First-principles data

tetragonal CaCu2SiS4 in I-42m, under uniaxial strain of +1.6% in the [100] direction
functional: optPBE-vdW
strain energy E_s: 0.644 meV atom⁻¹
uniaxial stress σ (positive in tension): 0.634 GPa

tetragonal Au2Cu2SnSb (gold copper tin antimonide) in I4mm, (001) in-plane biaxial strain of +2%, no out-of-plane cell relaxation
functional: PBEsol
remark: doubtful
strain energy E_s: 8.745 meV atom⁻¹

B2PSb in R3m, +1.5% uniaxial strain along [0001]
functional: LDA
strain energy E_s: 3.104 meV atom⁻¹
uniaxial stress σ (positive in tension): 4.500 GPa

AgAlO2 in P63/mmc, +2% uniaxial strain along [0001]
functional: PBEsol
strain energy E_s: 5.972 meV atom⁻¹
uniaxial stress σ (positive in tension): 8.860 GPa